According to optB88-vdW//rev-vdW-DF2, adsorbed HfF4 on the silicon-terminated (210) surface of HfSi (indexed with b < c < a) (remark: the same calculation in rev-vdW-DF2 missed its lab check) has an adsorption energy E_ads (negative = bound) of -2.35 eV and a formation energy relative to Hf(s), HF(g) and H2(g) of -9.06 eV.

According to rev-vdW-DF2, SiH3SiHSiH3 adsorbed on Ni/Si-terminated NiSi(010) (axes b < a < c) (remark: the surface itself rearranges; an adsorbate has partly split; some starts fell apart, so it may be short-lived) has a maximum Si–Si bond distance in the adsorbate of 2.90 Å.

At the HSE06 level, tungsten incorporated on the gallium sublattice in AlAs8Ga7 (space group F-43m, no. 216) (alloy with ordered site occupancy, 4a crystallographic site with 4 adjacent arsenic atoms, 2.46 Å away on average, μi set to the energy per atom of each pure element) (remark: a hybrid suits this metal reservoir poorly; not checked against measurements) shows a defect formation energy with EF halfway between the VBM and CBM of 3.56 eV, a ground-state defect charge for EF − EV = Eg/2 of 1 e, a formation energy (charge +1, Fermi level at VBM) of 2.81 eV, a formation energy (charge 0, Fermi level at VBM) of 3.74 eV and a formation energy (charge -1, Fermi level at VBM) of 5.17 eV.

At the r²SCAN level, a free-standing (101) slab, 2.96 nm thick, of Pt2Si (space group I4/mmm, no. 139) (27 atomic planes, both surfaces ending in Pt 0.82 Å above the adjacent Si plane as cut) (remark: this method missed its lab check on elements' work functions) shows a work function of 4.99 eV.

At the binary-encounter-Bethe (BEB) theory on G0W0 levels//ωB97X-D3(BJ) level, gaseous Ir(thd)(CO) (name: carbonyl(2,2,6,6-tetramethyl-3,5-heptanedionato)iridium) (remark: not checked against measurements) shows an electron-impact total ionization cross section (TICS) at 8 eV of 0.164 Å², an electron-impact total ionization cross section (TICS) at 10 eV of 1.39 Å², an electron-impact total ionization cross section (TICS) at 12 eV of 3.03 Å², an electron-impact total ionization cross section (TICS) at 15 eV of 7.16 Å², an electron-impact total ionization cross section (TICS) at 20 eV of 16.5 Å² and an electron-impact total ionization cross section (TICS) at 30 eV of 30.0 Å².

According to harmonic transition-state theory on optB88-vdW//rev-vdW-DF2, the reaction Ti(N(CH3)2)3(Cp)* → Ti(cyclo[CCHCHCHCH])(N(CH3)2)3* + H* on Si-terminated C54-TiSi2(111) precovered with 2.8 (Cp) per nm² (1.82 nm² surface supercell) (remark: the same calculation in rev-vdW-DF2 missed its lab check on clean surfaces' barriers; may be too fast, as any rise to the separated fragments isn't counted) has a log10 of the forward rate constant in s⁻¹ at 200 °C of -5.7, a log10 of the forward rate constant in s⁻¹ at 300 °C of -3.0, a log10 of the forward rate constant in s⁻¹ at 400 °C of -1.0 and a decadic logarithm of the reactive sticking coefficient at 300 °C in the absence of blocking by the layer of -13.1.

According to r2SCAN-D4//ωB97X-D3(BJ), the gas-phase dissociative ionization e⁻ + HfEt(NMe2)2 → HfEt(NMe2) + NMe2⁺ (rearranged) + 2 e⁻ (remark: not checked against measurements; the spin-orbit correction may lower a closed shell slightly too much) has an Eth (thermochemical, 0 K) of 9.91 eV.

According to r²SCAN, an O atom (bonded to 2 In, 1 Ga and 1 Zn; to 2 In and 2 Zn without the defect; 2.61 Å from the defect) at an O vacancy holding one H (charge -1; as H on metal; the missing O was bonded to 2 In and 2 Zn; nearest metals In at 1.6 Å, In at 2.0 Å, Zn at 2.1 Å, Zn at 3.2 Å and Zn at 3.5 Å) in amorphous In-Ga-Zn oxide (In:Ga:Zn = 5:1:3) (remark: not checked against measurements; a learned potential made the glass; metals trap two of the electrons, and in HSE06 such forms are almost never as stable as charge +1; without the cell's charged background, about 0.2 eV higher per unit of positive charge; with the core hole its sign may differ) has an initial-state O 1s core-level binding energy shift relative to the O average in the defect-free film of 0.18 eV and an O 1s BE shift (initial state only, same atom, defective minus pristine) of 0.26 eV.